First-principles data

Ba1 Hf2 O6 Sr1 (Pmm2), biaxial ε∥ = +3%, (100) plane | DFT (r2SCAN) | volume: 14.9 Å³ per atom
GaTiTaO6 (P42nm) | DFT (PBEsol) | volume: 10.7 Å³ per atom
In3Ga2Al2As7 (R3m) | PET-OMat-S (machine-learned potential) | volume: 26.2 Å³ per atom
WMoCo6 (P-6m2), +1% uniaxial strain along [0001] | PET-OMat-S (machine-learned potential) | volume: 11.5 Å³ per atom
sulvanite-type Cu3TaS4 (P-43m) | PET-OMAD-S (machine-learned potential) | volume: 20.1 Å³ per atom
Ca2SrZr3O9 (P4/mmm) | DFT (PBE) | volume: 14.3 Å³ per atom
ordered Ba0.25Ca0.75O (C2/m), biaxial ε∥ = -2.25%, (010) plane | DFT (PBEsol) | volume: 15.0 Å³ per atom
Hg1 Pb1 S1 Se1 (P6_3mc) | rev-vdW-DF2 | volume: 28.9 Å³ per atom